A Zn atom (bonded to 4 O at 1.94 to 2.07 Å) in low-density amorphous InGaZnO4 (5.24 g/cm³) (defect-free, quenched sample 4) was studied in HSE06 on r²SCAN geometries (remark: such values missed their lab check; a learned potential made the glass), where its ⁶⁷Zn NQCC (C_Q) equals 20.7 MHz.

Within r2SCAN meta-GGA, a Zn atom (bonded to 4 O; 3.44 Å from the defect) at interstitial H (charge +1; as a hydroxyl; nearest metals In at 2.3 Å, Zn at 2.5 Å, In at 2.6 Å, In at 2.6 Å and In at 2.9 Å) in a-In-Zn-O (cation ratio In:Zn = 1:1) (remark: such values missed their lab check; a learned potential made the glass) is found to have a ⁶⁷Zn NQCC (C_Q) of 32.4 MHz and a η_Q of 0.53.

Within HSE06 on r²SCAN geometries, a Zn atom (bonded to 4 O; 3.57 Å from the defect) at interstitial H (charge -1; as a hydroxyl; nearest metals Zn at 2.2 Å, Zn at 2.4 Å, Zn at 2.4 Å, Ga at 2.6 Å and In at 2.9 Å) in a-In–Ga–Zn–O with cation ratio In:Ga:Zn = 1:1:4 (remark: such values missed their lab check; a learned potential made the glass; it may ionize in a larger cell; metals trap two of the electrons, and in HSE06 such forms are almost never as stable as charge +1) is found to have a ⁶⁷Zn NQCC (C_Q) of 18.2 MHz.

Within LAK on r²SCAN geometries, a Zn atom (neighbours O at 1.89, 1.95 and 2.05 Å; H at 1.67 Å; nearest metal In at 2.91 Å; 1.67 Å from the defect) at interstitial H (charge -1; as H on metal; nearest metals Zn at 1.7 Å, Zn at 1.8 Å, In at 2.6 Å, In at 2.9 Å and Ga at 3.0 Å) in a-In–Ga–Zn–O with cation ratio In:Ga:Zn = 5:1:6 (remark: such values missed their lab check; a learned potential made the glass; usually not the lowest form at this charge; the sign means little, as η is near 1) is found to have a ⁶⁷Zn NQCC (C_Q) of 19.6 MHz and a η_Q of 0.94.